When CuAl2 (I4/mcm) (C16 structure, in shear on (110) along [001], other stresses relaxed) is calculated with r²SCAN (remark: past the first instability in r2SCAN), the stiffness of the softest long-wavelength acoustic mode at a shear strain of 24.5% is 6.6 GPa.